LAK on r²SCAN geometries predicts that a Zn atom (bonded to 4 O; 3.81 Å from the defect) at an O vacancy (charge +2; the missing O was bonded to 1 In, 1 Ga and 1 Zn; nearest metals Zn at 2.2 Å, Ga at 3.0 Å, Zn at 3.4 Å, In at 3.4 Å and Zn at 3.4 Å) in low-density amorphous InGaZnO4 (5.24 g/cm³) (remark: such values missed their lab check; a learned potential made the glass; the structure isn't a minimum in HSE06; includes a lasting rearrangement of the glass; the sign means little, as η is near 1) has a nuclear quadrupole coupling constant C_Q of ⁶⁷Zn of -18.2 MHz.
r²SCAN with semicore states gives a Zn atom (bonded to 4 O at 1.93 to 2.02 Å) (the higher in coupling of 2 such) in amorphous In-Zn-O with In:Zn = 1:3 (pristine structure from quench run 1) (remark: such values missed their lab check; a learned potential made the glass) a nuclear quadrupole coupling constant C_Q of ⁶⁷Zn of 17.4 MHz.
r²SCAN predicts that a Zn atom (bonded to 4 O; 3.36 Å from the defect) at an O vacancy (charge +2; the missing O was bonded to 4 Zn; nearest metals Zn at 2.2 Å, Zn at 2.3 Å, Zn at 2.5 Å, Zn at 2.6 Å and Zn at 2.7 Å) in In-Ga-Zn oxide (amorphous, 1:3:6 metal atomic ratio) (remark: such values missed their lab check; a learned potential made the glass) has a nuclear quadrupole coupling constant C_Q of ⁶⁷Zn of 20.9 MHz and a quadrupole asymmetry parameter η of 0.83.
HSE06 on r²SCAN geometries predicts that a Zn atom (bonded to 4 O at 1.91 to 2.06 Å) in In-Ga-Zn oxide (amorphous, 2:1:2 metal atomic ratio) (pristine structure from quench run 3) (remark: such values missed their lab check; a learned potential made the glass) has a nuclear quadrupole coupling constant C_Q of ⁶⁷Zn of 20.0 MHz.